crystal	system	functional	remark	EB(In 3d5/2) (adsorbate-free surface E_vac = 0, calibrated to one experimental line) [eV]
a-SiO2 (4.1 OH/nm²)	In atom (bonded to 3 C, and to O of the surface) of intact adsorbed InMe3, coverage = 0.69/nm2	PBEsol ΔSCF on r2SCAN+rVV10 geometries	its lab check passed, but had no case like this; one small patch, and a learned potential made the glass; the surface is metastable, as it has a lower form; its calibration, in a metal, may not carry over	449.65
hydroxylated cubic bixbyite In2O3(111) (3.4 bridging OH/nm²)	surface In atom (bonded to 5 O, and to O of the adsorbate; 1.7 Å below the adsorbate-free surface's top heavy atom; one of 3 alike) beside the adsorbed product of the step OH* + MeSO3H → O3SMe* + H2O, coverage = 0.56/nm2	HSE06 ΔSCF on r2SCAN+rVV10 geometries	its lab check passed, but had no case like this; its calibration, in a metal, may not carry over; the product may have lower forms	448.64
clean amorphous InGaZnO4 surface	surface In atom (bonded to 4 O, and to F of the adsorbate; 1.0 Å below the adsorbate-free surface's top heavy atom) beside intact adsorbed XeF2, coverage = 0.86/nm2	r2SCAN ΔSCF on r2SCAN+rVV10 geometries	its lab check passed, but had no case like this; one small patch, and a learned potential made the glass; its calibration, in a metal, may not carry over; at best metastable, as a reacted form is lower	450.13